Simulation summary

We ran r²SCAN+rVV10 with HSE06 band edges on Pm-3m KHgF3(100) on I4/mmm SnF4(001) and found that its valence offset (film less substrate) is 4.89 eV and its conduction offset (film less substrate) is 1.51 eV. We ran r²SCAN+rVV10 with HSE06 band edges on cubic ZnTe(100) grown on orthorhombic BaCeO3(010), coincidence cell 2 and found that its valence offset (film less substrate) is 1.77 eV and its conduction offset (film less substrate) is -0.0989 eV.